Relaxed structures from a DFT study of Pd on Ru's site at the basal ⟨a⟩ edge dislocation in Ru (P63/mmc)

They can include metastable forms and reference structures, such as a clean host or a free molecule. Learned potentials proposed many of the starting structures, and made any amorphous part.

The defect in the dipole's cell (PdRu743), relaxed in PBEsol with the first 500 atoms held:
744
Lattice="41.8698 0 0 0.0729 25.5336 2.3305 0 0 9.3219" pbc="T T T"
Ru 9.901 5.577 0.554
Ru 15.733 1.311 0.733
Ru 7.262 1.406 0.698
Ru 10.095 1.443 0.69
Ru 12.938 1.419 0.696
Ru 16.022 5.474 0.738
Ru 13.245 5.621 0.669
Ru 26.88 0.746 0.822
Ru 29.653 0.678 0.839
Ru 24.102 0.865 0.804
Ru 21.319 1.009 0.784
Ru 18.534 1.159 0.763
Ru 26.981 4.971 0.786
Ru 24.264 5.072 0.781
Ru 21.541 5.201 0.775
Ru 18.815 5.339 0.767
Ru 8.628 3.496 1.405
Ru 11.547 3.532 1.365
Ru 31.076 15.544 1.428
Ru 28.512 15.559 1.446
Ru 20.036 3.173 1.536
Ru 17.249 3.324 1.504
Ru 14.428 3.473 1.461
Ru 25.691 7.139 1.548
Ru 28.376 7.061 1.546
Ru 28.44 11.312 1.517
Ru 25.809 11.398 1.529
Ru 23.187 11.537 1.545
Ru 25.926 15.669 1.498
Ru 23.345 15.846 1.531
Ru 28.304 2.821 1.577
Ru 25.554 2.906 1.566
Ru 22.799 3.031 1.552
Ru 23.013 7.254 1.551
Ru 20.35 7.39 1.56
Ru 17.712 7.539 1.58
Ru 15.136 7.723 1.636
Ru 20.576 11.691 1.563
Ru 17.971 11.848 1.583
Ru 15.368 11.998 1.605
Ru 7.533 12.089 1.621
Ru 10.146 12.115 1.636
Ru 12.755 12.094 1.623
Ru 20.738 16.004 1.55
Ru 18.112 16.15 1.561
Ru 4.835 16.262 1.568
Ru 7.493 16.35 1.574
Ru 15.468 16.273 1.569
Ru 10.153 16.38 1.577
Ru 12.812 16.356 1.575
Ru 12.62 7.874 1.74
Ru 10.159 7.818 1.769
Ru 11.422 5.6 2.842
Ru 8.68 5.588 2.918
Ru 28.592 17.646 2.932
Ru 31.086 17.719 2.886
Ru 33.555 17.657 2.933
Ru 8.665 1.425 3.028
Ru 11.523 1.447 3.008
Ru 14.332 1.374 3.049
Ru 28.467 13.443 3.032
Ru 26.085 17.808 3.018
Ru 36.075 17.835 3.034
Ru 25.491 0.802 3.143
Ru 22.711 0.936 3.125
Ru 19.927 1.083 3.104
Ru 17.135 1.235 3.081
Ru 28.34 4.937 3.118
Ru 25.622 5.018 3.114
Ru 22.904 5.135 3.109
Ru 20.179 5.269 3.102
Ru 17.424 5.408 3.087
Ru 14.637 5.551 3.055
Ru 28.409 9.181 3.082
Ru 25.753 9.265 3.088
Ru 23.11 9.389 3.096
Ru 20.483 9.535 3.108
Ru 17.877 9.694 3.126
Ru 25.853 13.541 3.052
Ru 23.251 13.691 3.074
Ru 20.646 13.848 3.094
Ru 18.035 14.002 3.112
Ru 15.413 14.139 3.127
Ru 7.516 14.218 3.138
Ru 12.781 14.225 3.141
Ru 10.149 14.255 3.145
Ru 23.505 17.998 3.076
Ru 38.666 18.003 3.083
Ru 20.871 18.149 3.099
Ru 41.309 18.143 3.099
Ru 2.106 18.274 3.105
Ru 18.208 18.285 3.106
Ru 4.784 18.389 3.108
Ru 15.529 18.399 3.109
Ru 7.47 18.469 3.11
Ru 10.157 18.503 3.111
Ru 12.845 18.476 3.11
Ru 23.964 22.217 3.147
Ru 21.185 22.365 3.122
Ru 1.918 22.499 3.104
Ru 18.419 22.509 3.104
Ru 4.67 22.621 3.091
Ru 15.664 22.633 3.09
Ru 7.418 22.709 3.08
Ru 10.166 22.745 3.076
Ru 12.916 22.717 3.08
Ru 28.269 0.706 3.165
Ru 15.295 9.866 3.158
Ru 7.577 9.971 3.202
Ru 10.145 9.992 3.228
Ru 12.716 9.982 3.209
Ru 26.804 22.048 3.212
Ru 35.439 22.073 3.187
Ru 29.651 22.044 3.258
Ru 32.563 22.01 3.283
Ru 10.095 3.496 3.707
Ru 12.965 3.523 3.729
Ru 15.847 3.402 3.819
Ru 7.219 3.535 3.766
Ru 29.798 15.538 3.765
Ru 32.359 15.541 3.765
Ru 27.219 15.601 3.803
Ru 24.638 15.758 3.849
Ru 6.004 24.78 3.836
Ru 14.339 24.794 3.835
Ru 8.776 24.852 3.818
Ru 11.563 24.857 3.816
Ru 26.929 2.857 3.902
Ru 24.178 2.965 3.89
Ru 21.42 3.101 3.875
Ru 18.645 3.248 3.851
Ru 27.032 7.095 3.877
Ru 24.351 7.192 3.88
Ru 21.679 7.32 3.885
Ru 19.028 7.463 3.896
Ru 16.419 7.627 3.931
Ru 27.124 11.348 3.852
Ru 24.496 11.463 3.868
Ru 21.881 11.614 3.884
Ru 19.273 11.769 3.903
Ru 16.671 11.926 3.925
Ru 14.065 12.057 3.946
Ru 22.046 15.927 3.871
Ru 19.427 16.079 3.886
Ru 3.511 16.205 3.895
Ru 16.792 16.215 3.895
Ru 6.163 16.311 3.901
Ru 14.141 16.321 3.902
Ru 8.823 16.374 3.906
Ru 11.482 16.376 3.906
Ru 25.163 20.055 3.914
Ru 37.018 20.067 3.911
Ru 22.414 20.2 3.89
Ru 39.795 20.197 3.889
Ru 0.649 20.329 3.881
Ru 19.677 20.339 3.882
Ru 3.369 20.455 3.876
Ru 16.955 20.466 3.876
Ru 6.086 20.557 3.871
Ru 8.803 20.618 3.868
Ru 11.521 20.618 3.868
Ru 14.239 20.567 3.871
Ru 25.485 24.225 3.919
Ru 22.684 24.381 3.895
Ru 19.899 24.53 3.872
Ru 17.116 24.674 3.852
Ru 13.884 7.835 4.021
Ru 8.841 12.116 3.961
Ru 11.449 12.112 3.962
Ru 34.244 19.921 3.964
Ru 28.156 19.956 4.011
Ru 28.278 24.123 3.964
Ru 31.118 24.094 3.968
Ru 8.9 7.882 4.086
Ru 11.399 7.853 4.086
Ru 30.942 19.965 4.109
Ru 10.269 5.571 5.209
Ru 29.826 17.681 5.232
Ru 32.326 17.655 5.23
Ru 13.051 5.58 5.301
Ru 27.34 17.704 5.299
Ru 34.816 17.721 5.333
Ru 21.319 1.009 5.445
Ru 18.533 1.158 5.423
Ru 15.732 1.314 5.398
Ru 7.263 1.408 5.362
Ru 10.099 1.441 5.35
Ru 12.938 1.415 5.354
Ru 26.981 4.971 5.446
Ru 24.264 5.072 5.442
Ru 21.542 5.2 5.436
Ru 18.805 5.34 5.428
Ru 16.055 5.485 5.403
Ru 27.08 9.217 5.416
Ru 24.429 9.324 5.422
Ru 21.794 9.461 5.431
Ru 19.177 9.613 5.447
Ru 29.773 13.424 5.356
Ru 27.157 13.481 5.372
Ru 24.552 13.614 5.393
Ru 21.949 13.77 5.415
Ru 19.341 13.926 5.434
Ru 24.804 17.913 5.388
Ru 37.364 17.922 5.394
Ru 22.193 18.076 5.422
Ru 39.986 18.074 5.423
Ru 0.77 18.21 5.434
Ru 19.542 18.219 5.433
Ru 3.444 18.335 5.437
Ru 16.87 18.346 5.438
Ru 6.126 18.435 5.439
Ru 14.188 18.442 5.44
Ru 8.813 18.493 5.441
Ru 11.502 18.498 5.441
Ru 0.54 22.431 5.442
Ru 19.799 22.439 5.442
Ru 3.295 22.563 5.428
Ru 17.041 22.574 5.428
Ru 6.044 22.671 5.416
Ru 8.793 22.734 5.408
Ru 11.54 22.739 5.406
Ru 14.29 22.681 5.415
Ru 26.879 0.745 5.482
Ru 29.655 0.68 5.501
Ru 24.102 0.865 5.465
Ru 16.585 9.782 5.469
Ru 14.003 9.938 5.516
Ru 16.725 14.076 5.45
Ru 6.198 14.183 5.463
Ru 8.833 14.246 5.474
Ru 14.098 14.19 5.466
Ru 11.465 14.251 5.474
Ru 25.371 22.137 5.498
Ru 36.843 22.145 5.501
Ru 22.573 22.291 5.466
Ru 8.864 9.995 5.552
Ru 11.425 9.997 5.553
Ru 28.251 22.013 5.587
Ru 31.119 22.04 5.611
Ru 33.997 21.997 5.553
Ru 8.654 3.524 6.037
Ru 11.563 3.492 6.06
Ru 14.411 3.491 6.104
Ru 31.078 15.544 6.089
Ru 28.507 15.555 6.109
Ru 10.173 24.868 6.145
Ru 28.303 2.821 6.237
Ru 25.555 2.905 6.227
Ru 22.8 3.03 6.213
Ru 20.034 3.174 6.195
Ru 17.253 3.323 6.17
Ru 25.691 7.139 6.209
Ru 28.375 7.061 6.207
Ru 23.013 7.254 6.212
Ru 20.35 7.39 6.219
Ru 17.717 7.541 6.242
Ru 28.44 11.312 6.177
Ru 25.809 11.4 6.19
Ru 23.187 11.538 6.206
Ru 20.576 11.691 6.224
Ru 17.971 11.849 6.244
Ru 25.928 15.674 6.16
Ru 23.345 15.846 6.192
Ru 20.739 16.005 6.21
Ru 18.112 16.15 6.222
Ru 4.835 16.262 6.229
Ru 7.493 16.349 6.235
Ru 15.468 16.273 6.23
Ru 10.152 16.38 6.238
Ru 12.812 16.356 6.235
Ru 23.795 20.131 6.23
Ru 38.414 20.13 6.224
Ru 21.04 20.27 6.215
Ru 41.158 20.264 6.215
Ru 2.01 20.394 6.209
Ru 18.316 20.404 6.209
Ru 4.727 20.509 6.204
Ru 15.597 20.52 6.204
Ru 7.445 20.594 6.2
Ru 10.162 20.626 6.198
Ru 12.879 20.6 6.2
Ru 24.083 24.305 6.236
Ru 21.291 24.456 6.213
Ru 18.507 24.604 6.193
Ru 4.617 24.726 6.174
Ru 15.727 24.736 6.174
Ru 7.388 24.823 6.159
Ru 12.949 24.831 6.153
Ru 15.139 7.734 6.302
Ru 15.369 11.998 6.266
Ru 7.533 12.088 6.28
Ru 10.145 12.115 6.297
Ru 12.755 12.094 6.286
Ru 26.579 19.988 6.261
Ru 35.618 19.996 6.271
Ru 29.694 24.09 6.309
Ru 32.552 24.109 6.29
Ru 26.886 24.164 6.268
Ru 10.139 7.82 6.431
Ru 12.633 7.89 6.387
Ru 32.526 19.946 6.404
Ru 29.79 19.934 6.478
Ru 8.727 5.606 7.514
Ru 31.066 17.72 7.548
Ru 11.46 5.591 7.553
Ru 33.562 17.645 7.607
Ru 28.604 17.662 7.579
Ru 17.135 1.237 7.741
Ru 8.673 1.441 7.674
Ru 11.529 1.432 7.689
Ru 14.325 1.382 7.705
Ru 14.614 5.551 7.693
Ru 28.409 9.181 7.743
Ru 25.753 9.266 7.749
Ru 28.466 13.443 7.695
Ru 25.854 13.541 7.713
Ru 23.251 13.691 7.735
Ru 26.087 17.817 7.684
Ru 36.074 17.832 7.694
Ru 23.509 18.001 7.739
Ru 38.669 18.001 7.742
Ru 7.418 22.709 7.742
Ru 10.167 22.744 7.737
Ru 12.915 22.716 7.74
Ru 28.265 0.705 7.822
Ru 25.493 0.8 7.807
Ru 22.712 0.935 7.785
Ru 19.926 1.083 7.765
Ru 28.34 4.937 7.779
Ru 25.622 5.018 7.775
Ru 22.904 5.135 7.77
Ru 20.178 5.269 7.763
Ru 17.427 5.41 7.752
Ru 23.109 9.389 7.757
Ru 20.483 9.535 7.768
Ru 17.878 9.694 7.788
Ru 15.296 9.871 7.82
Ru 20.646 13.849 7.755
Ru 18.035 14.002 7.772
Ru 15.413 14.14 7.789
Ru 7.516 14.219 7.8
Ru 12.781 14.225 7.801
Ru 10.149 14.255 7.806
Ru 20.871 18.149 7.758
Ru 41.309 18.143 7.761
Ru 2.105 18.275 7.767
Ru 18.207 18.285 7.767
Ru 4.785 18.389 7.769
Ru 15.53 18.399 7.77
Ru 7.469 18.47 7.771
Ru 10.158 18.503 7.772
Ru 12.845 18.476 7.771
Ru 23.968 22.215 7.813
Ru 21.182 22.366 7.782
Ru 1.919 22.499 7.765
Ru 18.419 22.508 7.765
Ru 4.671 22.622 7.751
Ru 15.664 22.633 7.752
Ru 7.572 9.978 7.861
Ru 10.147 9.992 7.889
Ru 12.711 9.979 7.872
Ru 32.588 22.04 7.914
Ru 26.789 22.065 7.855
Ru 35.429 22.061 7.863
Ru 29.669 22.006 7.952
Ru 7.233 3.523 8.403
Ru 10.09 3.501 8.373
Ru 12.978 3.547 8.415
Ru 29.799 15.545 8.422
Ru 32.359 15.534 8.429
Ru 21.419 3.101 8.536
Ru 18.647 3.249 8.515
Ru 15.836 3.402 8.469
Ru 27.032 7.094 8.539
Ru 24.351 7.193 8.541
Ru 21.679 7.32 8.545
Ru 27.124 11.346 8.514
Ru 24.496 11.464 8.529
Ru 21.881 11.613 8.545
Ru 27.218 15.601 8.463
Ru 24.641 15.761 8.508
Ru 22.045 15.927 8.533
Ru 19.428 16.078 8.547
Ru 39.789 20.197 8.549
Ru 0.649 20.33 8.542
Ru 19.678 20.338 8.543
Ru 3.37 20.455 8.537
Ru 16.956 20.466 8.537
Ru 6.086 20.557 8.532
Ru 8.803 20.615 8.529
Ru 11.521 20.622 8.529
Ru 14.238 20.566 8.532
Ru 19.899 24.531 8.533
Ru 17.116 24.675 8.513
Ru 6.003 24.781 8.498
Ru 8.778 24.85 8.479
Ru 14.338 24.793 8.495
Ru 11.565 24.858 8.479
Ru 26.929 2.857 8.563
Ru 24.178 2.964 8.551
Ru 19.03 7.463 8.559
Ru 16.42 7.631 8.595
Ru 19.273 11.769 8.564
Ru 16.671 11.928 8.587
Ru 8.841 12.112 8.62
Ru 11.449 12.118 8.625
Ru 14.064 12.053 8.607
Ru 3.511 16.204 8.556
Ru 16.792 16.216 8.557
Ru 6.163 16.312 8.562
Ru 14.141 16.32 8.564
Ru 8.823 16.373 8.567
Ru 11.483 16.377 8.567
Ru 27.972 19.916 8.646
Ru 34.109 19.956 8.64
Ru 25.195 20.064 8.578
Ru 37.046 20.061 8.569
Ru 22.405 20.2 8.551
Ru 28.279 24.119 8.621
Ru 31.122 24.092 8.628
Ru 25.484 24.228 8.584
Ru 22.684 24.38 8.554
Ru 13.888 7.837 8.66
Ru 8.905 7.877 8.739
Ru 11.405 7.865 8.753
Ru 31.312 19.96 8.766
Ru 29.821 17.669 9.887
Ru 32.321 17.66 9.899
Ru 29.773 13.418 10.015
Ru 27.158 13.485 10.033
Ru 27.336 17.702 9.981
Ru 34.813 17.72 9.978
Ru 24.803 17.91 10.046
Ru 27.08 9.218 10.076
Ru 24.429 9.323 10.083
Ru 21.794 9.461 10.093
Ru 19.177 9.613 10.107
Ru 16.581 9.779 10.133
Ru 24.551 13.611 10.053
Ru 21.949 13.771 10.076
Ru 19.341 13.926 10.095
Ru 16.725 14.075 10.112
Ru 6.198 14.181 10.124
Ru 8.833 14.248 10.134
Ru 11.465 14.249 10.136
Ru 14.098 14.192 10.126
Ru 37.364 17.924 10.055
Ru 22.192 18.076 10.081
Ru 39.985 18.074 10.086
Ru 0.77 18.21 10.094
Ru 19.542 18.219 10.095
Ru 3.444 18.335 10.098
Ru 16.87 18.346 10.099
Ru 6.126 18.434 10.101
Ru 14.188 18.444 10.101
Ru 8.813 18.495 10.102
Ru 11.502 18.497 10.102
Ru 22.571 22.291 10.124
Ru 0.54 22.431 10.102
Ru 19.8 22.439 10.104
Ru 3.295 22.563 10.089
Ru 17.041 22.575 10.089
Ru 6.044 22.671 10.077
Ru 8.793 22.735 10.068
Ru 11.541 22.739 10.069
Ru 14.289 22.68 10.076
Ru 14.004 9.938 10.177
Ru 8.863 10.001 10.21
Ru 11.424 9.991 10.218
Ru 28.238 21.991 10.223
Ru 33.982 22.011 10.238
Ru 25.381 22.137 10.17
Ru 36.852 22.145 10.153
Ru 31.124 22.035 10.268
Ru 4.617 24.724 10.837
Ru 15.725 24.739 10.833
Ru 7.392 24.823 10.816
Ru 12.953 24.833 10.817
Ru 10.167 24.869 10.807
Ru 26.602 19.988 10.945
Ru 35.639 19.993 10.914
Ru 23.791 20.129 10.887
Ru 38.411 20.131 10.888
Ru 21.041 20.27 10.877
Ru 41.159 20.264 10.876
Ru 2.01 20.394 10.87
Ru 18.316 20.404 10.87
Ru 4.728 20.509 10.865
Ru 15.597 20.52 10.865
Ru 7.445 20.593 10.861
Ru 10.162 20.626 10.859
Ru 12.88 20.6 10.861
Ru 26.892 24.157 10.934
Ru 24.082 24.303 10.898
Ru 21.292 24.456 10.874
Ru 18.506 24.604 10.854
Ru 29.687 24.105 10.951
Ru 32.544 24.093 10.967
Ru 29.75 19.946 11.086
Ru 32.478 19.928 11.131
Ru 4.472 1.297 0.74
Ru 4.173 5.471 0.748
Ru 7.103 5.578 0.68
Ru 32.44 0.684 0.839
Ru 35.214 0.75 0.819
Ru 37.989 0.866 0.803
Ru 40.768 1.006 0.784
Ru 1.678 1.148 0.763
Ru 29.698 4.915 0.788
Ru 32.416 4.919 0.787
Ru 35.134 4.975 0.784
Ru 37.849 5.072 0.782
Ru 40.571 5.197 0.777
Ru 1.429 5.334 0.767
Ru 0.191 3.168 1.536
Ru 2.965 3.31 1.513
Ru 5.788 3.47 1.456
Ru 31.063 7.032 1.546
Ru 33.751 7.064 1.546
Ru 36.446 7.144 1.548
Ru 39.115 7.256 1.547
Ru 31.072 11.28 1.511
Ru 33.705 11.315 1.516
Ru 36.338 11.406 1.53
Ru 38.963 11.54 1.546
Ru 33.65 15.555 1.456
Ru 36.231 15.685 1.505
Ru 38.817 15.85 1.535
Ru 41.429 15.999 1.55
Ru 31.051 2.791 1.58
Ru 33.799 2.824 1.575
Ru 36.547 2.909 1.565
Ru 39.3 3.033 1.554
Ru 41.772 7.388 1.555
Ru 2.553 7.53 1.575
Ru 5.15 7.698 1.621
Ru 41.578 11.688 1.56
Ru 2.317 11.838 1.579
Ru 4.921 11.983 1.602
Ru 2.19 16.139 1.56
Ru 7.663 7.888 1.708
Ru 5.599 5.536 3.047
Ru 31.077 13.42 3.021
Ru 33.689 13.446 3.037
Ru 36.6 0.804 3.143
Ru 39.378 0.938 3.123
Ru 0.288 1.077 3.104
Ru 3.073 1.223 3.083
Ru 5.876 1.365 3.051
Ru 31.057 4.91 3.119
Ru 33.772 4.94 3.115
Ru 36.488 5.02 3.109
Ru 39.208 5.138 3.112
Ru 0.065 5.266 3.099
Ru 2.807 5.401 3.091
Ru 31.068 9.156 3.079
Ru 33.726 9.184 3.08
Ru 36.384 9.273 3.084
Ru 39.032 9.391 3.097
Ru 41.665 9.534 3.102
Ru 2.407 9.681 3.121
Ru 36.301 13.55 3.054
Ru 38.905 13.693 3.076
Ru 41.514 13.846 3.095
Ru 2.26 13.991 3.111
Ru 4.883 14.128 3.126
Ru 38.25 22.217 3.148
Ru 41.029 22.361 3.12
Ru 31.045 0.667 3.172
Ru 33.829 0.709 3.159
Ru 4.992 9.848 3.151
Ru 4.375 3.386 3.817
Ru 29.757 11.286 3.843
Ru 32.388 11.289 3.843
Ru 34.942 15.608 3.811
Ru 29.678 2.797 3.911
Ru 32.425 2.8 3.909
Ru 35.172 2.862 3.901
Ru 37.918 2.964 3.887
Ru 40.683 3.096 3.873
Ru 1.576 3.24 3.857
Ru 29.719 7.038 3.876
Ru 32.406 7.041 3.875
Ru 35.091 7.097 3.878
Ru 37.764 7.196 3.864
Ru 40.462 7.322 3.868
Ru 1.239 7.457 3.896
Ru 3.859 7.608 3.92
Ru 35.022 11.35 3.854
Ru 37.651 11.473 3.865
Ru 40.274 11.617 3.881
Ru 1.015 11.761 3.9
Ru 3.619 11.914 3.921
Ru 6.225 12.043 3.941
Ru 37.519 15.774 3.852
Ru 40.121 15.929 3.874
Ru 0.873 16.071 3.886
Ru 36.746 24.235 3.919
Ru 39.541 24.38 3.893
Ru 0.451 24.523 3.873
Ru 3.229 24.662 3.855
Ru 6.408 7.809 3.983
Ru 33.954 24.124 3.956
Ru 40.77 1.004 5.444
Ru 1.678 1.149 5.425
Ru 4.472 1.295 5.398
Ru 29.698 4.918 5.449
Ru 32.416 4.917 5.45
Ru 35.13 4.972 5.444
Ru 37.84 5.045 5.436
Ru 40.58 5.174 5.43
Ru 1.428 5.331 5.427
Ru 4.199 5.465 5.408
Ru 6.976 5.611 5.356
Ru 29.738 9.161 5.41
Ru 32.399 9.16 5.412
Ru 35.056 9.225 5.414
Ru 37.706 9.358 5.416
Ru 40.356 9.495 5.424
Ru 1.104 9.607 5.443
Ru 32.38 13.418 5.356
Ru 34.996 13.491 5.375
Ru 37.603 13.62 5.394
Ru 40.21 13.773 5.415
Ru 0.952 13.918 5.434
Ru 3.57 14.062 5.449
Ru 32.442 0.682 5.499
Ru 35.214 0.751 5.481
Ru 37.988 0.865 5.463
Ru 3.704 9.76 5.465
Ru 6.281 9.925 5.504
Ru 39.644 22.291 5.46
Ru 5.78 3.459 6.131
Ru 33.645 15.562 6.115
Ru 31.051 2.791 6.241
Ru 33.8 2.824 6.237
Ru 36.544 2.906 6.225
Ru 39.301 3.029 6.211
Ru 0.193 3.167 6.197
Ru 2.968 3.312 6.17
Ru 31.059 7.032 6.207
Ru 33.761 7.065 6.206
Ru 36.418 7.141 6.203
Pd 39.114 7.256 6.21
Ru 41.798 7.388 6.214
Ru 2.547 7.529 6.231
Ru 31.071 11.28 6.172
Ru 33.706 11.317 6.178
Ru 36.335 11.407 6.189
Ru 38.962 11.545 6.206
Ru 41.581 11.691 6.22
Ru 2.317 11.837 6.24
Ru 36.231 15.685 6.165
Ru 38.817 15.846 6.194
Ru 41.43 16.001 6.211
Ru 2.19 16.139 6.222
Ru 38.146 24.304 6.235
Ru 40.931 24.449 6.214
Ru 1.841 24.593 6.194
Ru 5.152 7.694 6.282
Ru 4.921 11.984 6.263
Ru 35.341 24.165 6.268
Ru 7.669 7.878 6.38
Ru 3.073 1.222 7.744
Ru 5.872 1.363 7.714
Ru 5.579 5.539 7.726
Ru 31.068 9.155 7.739
Ru 33.728 9.186 7.743
Ru 36.388 9.268 7.747
Ru 31.075 13.42 7.682
Ru 33.688 13.445 7.696
Ru 36.301 13.545 7.715
Ru 38.906 13.697 7.738
Ru 31.05 0.666 7.833
Ru 33.826 0.71 7.823
Ru 36.6 0.809 7.802
Ru 39.378 0.934 7.785
Ru 0.287 1.08 7.765
Ru 31.057 4.91 7.779
Ru 33.773 4.939 7.778
Ru 36.492 5.023 7.773
Ru 39.21 5.108 7.777
Ru 0.059 5.268 7.763
Ru 2.809 5.4 7.751
Ru 39.032 9.426 7.763
Ru 41.662 9.528 7.766
Ru 2.406 9.683 7.783
Ru 4.992 9.845 7.811
Ru 41.514 13.841 7.756
Ru 2.259 13.991 7.771
Ru 4.883 14.127 7.786
Ru 38.255 22.219 7.804
Ru 41.028 22.358 7.781
Ru 40.679 3.096 8.539
Ru 1.577 3.241 8.515
Ru 4.367 3.386 8.487
Ru 29.719 7.039 8.537
Ru 32.407 7.04 8.536
Ru 35.09 7.099 8.535
Ru 1.241 7.457 8.55
Ru 29.757 11.287 8.503
Ru 32.387 11.287 8.504
Ru 35.023 11.351 8.513
Ru 37.652 11.472 8.532
Ru 40.272 11.617 8.546
Ru 34.94 15.609 8.471
Ru 37.522 15.77 8.514
Ru 40.12 15.929 8.534
Ru 0.873 16.07 8.547
Ru 0.45 24.52 8.534
Ru 3.229 24.662 8.515
Ru 29.678 2.797 8.57
Ru 32.424 2.799 8.571
Ru 35.174 2.863 8.561
Ru 37.923 2.964 8.553
Ru 37.769 7.195 8.557
Ru 40.457 7.321 8.562
Ru 3.859 7.607 8.582
Ru 1.013 11.761 8.56
Ru 3.619 11.912 8.582
Ru 6.224 12.047 8.604
Ru 33.955 24.127 8.621
Ru 36.747 24.23 8.578
Ru 39.542 24.383 8.555
Ru 6.411 7.81 8.658
Ru 32.38 13.423 10.019
Ru 34.998 13.486 10.035
Ru 29.738 9.159 10.072
Ru 32.398 9.162 10.071
Ru 35.059 9.221 10.075
Ru 37.711 9.332 10.083
Ru 40.349 9.465 10.092
Ru 1.102 9.606 10.103
Ru 3.701 9.762 10.124
Ru 37.604 13.621 10.057
Ru 40.21 13.771 10.077
Ru 0.952 13.918 10.094
Ru 3.57 14.062 10.11
Ru 39.642 22.288 10.124
Ru 6.283 9.922 10.166
Ru 35.346 24.168 10.926
Ru 38.146 24.306 10.896
Ru 40.931 24.449 10.874
Ru 1.84 24.594 10.855
